Task: estimate the DFT-PBE result for Tl2O (space group Fm-3m).
Answer: magnetization M 0.00 μB per atom